According to rev-vdW-DF2, B3N4Sc in Pmm2 has a ΔE_f of -0.54 eV/atom.

At the CHGNet 0.3.0 (machine-learned potential) level, hexagonal NW in P-6m2 ((0001) biaxial strain, ε = +2%) shows a lowest zone-center optical phonon frequency (negative if imaginary) of 313.0 cm-1.

At the WC level, Co6Ge6Zr in P6/mmm (+1.6% biaxial strain in (11-20), no Poisson relaxation) shows a calculated energy band gap of 0.00 eV.

According to PET-OMat-S (machine-learned potential), C5Ta4V in R-3m (+2% biaxial strain in (0001), no Poisson relaxation) has an energy relative to the unstrained structure of 18.07 meV atom⁻¹ and a mean biaxial stress (tension positive) of 12.75 GPa.